Simulation summary

a single Ir adatom on Cu(110) under 3% of biaxial compression; transition-state theory on r²SCAN+rVV10 (remark: not checked against measurements; the adatom is metastable, as it's lower once it enters or rearranges the surface; the adatom is partly embedded, or the surface buckles under it; the prefactor is assumed, and may be tenfold off; only a scale, as the barrier is under 3 kT); rate per path of exchange with a surface atom (250 °C) 3.6e+11 s⁻¹; rate per path of exchange with a surface atom (400 °C) 6.4e+11 s⁻¹